{"compound": "MnCo2", "space_group": "P-3m1", "system": "-1% uniaxial strain along [1-100]", "method": "PBE", "density of states within about 0.2 eV of the Fermi level [states/eV per atom]": 1.550, "mean Fermi velocity [10⁵ m/s]": 2.847}
{"compound": "ordered Sn0.625Ge0.375", "space_group": "P-43m", "system": "(001)-plane biaxial strain: -1.2%", "method": "LAK", "density of states within about 0.2 eV of the Fermi level [states/eV per atom]": 0.010}
{"compound": "GeSiCSn", "space_group": "Pmn21", "system": "uniaxially strained by +3% along [100]", "method": "PBEsol", "density of states within about 0.2 eV of the Fermi level [states/eV per atom]": 0.268, "uniaxial stress, positive in tension [GPa]": 3.500}
{"compound": "Hf2Ti2Si3Ge", "space_group": "Pm", "system": "shear strain of +5.4% between the [001] and [010] directions", "method": "PBE", "density of states within about 0.2 eV of the Fermi level [states/eV per atom]": 0.293, "energy relative to the unstrained cell [meV/atom]": 20.81, "shear stress [GPa]": 7.497}
{"compound": "ordered Ge0.5Si1.5C3", "space_group": "Cm", "system": "(010)-plane biaxial strain: -2.4%", "method": "PBE", "density of states within about 0.2 eV of the Fermi level [states/eV per atom]": 0.162, "energy relative to the unstrained cell [meV/atom]": 9.505, "mean in-plane stress, positive in tension [GPa]": -6.085}
{"compound": "GaSn intermetallic", "space_group": "P63/mmc", "method": "PBEsol", "density of states within about 0.2 eV of the Fermi level [states/eV per atom]": 0.439, "mean Fermi velocity [10⁵ m/s]": 10.78}
{"compound": "rhombohedral Sb", "space_group": "R-3m", "method": "SCAN", "remark": "doubtful", "density of states within about 0.2 eV of the Fermi level [states/eV per atom]": 0.059}
{"compound": "SmMn2Si2", "space_group": "I4/mmm", "method": "PBEsol+U", "density of states within about 0.2 eV of the Fermi level [states/eV per atom]": 1.104, "spin polarisation near the Fermi level [%]": 21.67, "largest spin moment on one atom [μB]": 5.481}